Simulation summary

At the RPBE level, Ta₂NbCN₂ (space group Pm) ((100) plane strained biaxially by +1.5%) shows a computed band gap of 0.00 eV.

At the HSE06 hybrid DFT level, GeScSbS₄ (space group R3m) shows a computed band gap of 0.72 eV.

According to AM05, MoAlN₂ (space group P3m1) has a computed band gap of 0.00 eV.

According to r2SCAN meta-GGA, silicon disulfide (space group P6₃/mmc) has a computed band gap of 0.00 eV.